Task: estimate the HSE06 hybrid DFT result for the (010) surface of MgBe2Se3 (Cc) (11.5 Å film).
Answer: calculated minimum direct band gap 3.808 eV

Q: What does DFT (PBEsol) give for the In<sub>4</sub>GaNAs<sub>4</sub> (100) surface (I-4) (9.1 Å thin film)?
A: The calculated minimum direct band gap is 0.950 eV.

Q: What does HISS+SOC give for the Ca<sub>2</sub>LaSbO<sub>6</sub> (001) surface (P2<sub>1</sub>/c) (12.3 Å thin film) (remark: doubtful: the cells may differ in a second way, such as a distortion that only some of them made, so their differences needn't come from the stated change)?
A: The calculated minimum direct band gap is 4.769 eV.

Task: estimate the HSE06 hybrid DFT result for CdZn4S3Te2 (Imm2).
Answer: calculated minimum direct band gap 1.697 eV

Q: What does HSE06 hybrid DFT give for Cd<sub>4</sub>HgS<sub>4</sub>Te (Cm)?
A: The calculated minimum direct band gap is 0.984 eV.

Task: estimate the HSE06 hybrid DFT result for Mg<sub>2</sub>CdTe<sub>3</sub> (Cc).
Answer: calculated minimum direct band gap 2.646 eV

Q: What does HSE06 hybrid DFT give for a sheet of MoO2Cl2 (Cc) (1 layer)?
A: The calculated minimum direct band gap is 3.382 eV.

Task: estimate the HISS result for ScInZnSe3 (Cmcm).
Answer: calculated minimum direct band gap 2.360 eV

Q: What does HSE06+D3 give for a sheet of ZnTe (R-3m) (2-layer stack)?
A: The calculated minimum direct band gap is 1.831 eV and the harmonic average of the effective mass of holes over crystal directions is 0.244 m_0.
As measured, bulk ZnTe (sphalerite, F-43m) has a band gap of 2.25 eV (at Γ).

Task: estimate the r2SCAN+D3(BJ)-ATM result for Ba<sub>3</sub>Se<sub>2</sub>Po (P-3m1).
Answer: calculated minimum direct band gap 2.103 eV

Q: What does HSE06 hybrid DFT give for the Pb<sub>4</sub>Cd<sub>2</sub>S<sub>3</sub>Se<sub>3</sub> (010) surface (C2/m) (12.4 Å thin film)?
A: The calculated minimum direct band gap is 1.899 eV.

Task: estimate the HLE16 result for the (001) surface of scheelite-type CsTcO4 (I41/a) (10.4 Å film).
Answer: calculated minimum direct band gap 3.504 eV